Crystal; System; Functional; Remark; Core-level Ti 2p3/2 binding-energy shift (relative to Ti bonded to 3 O and 5 C in gaseous Ti(C5Me5)(OMe)3) [eV]
hydroxylated (001) surface of anatase TiO2 with 4.7 terminal OH groups per nm²; "Ti atom (in C11H19O2Ti; bonded to 2 O and 5 C, and to O of the surface) of the adsorbed product of the step O-Ti(C5Me5)(OMe)2* + H2O → O-Ti(C5Me5)(OH)(OMe)* + MeOH (earlier: Ti(C5Me5)(OMe)3 binds at O-H and loses OMe as MeOH), surface concentration Γ = 0.78 nm⁻²"; HSE06 ΔSCF on r2SCAN+rVV10 geometries; "not checked against measurements; the real surface's full reconstruction is left out; the product may have lower forms; less sure for a transition metal in a compound"; 0.99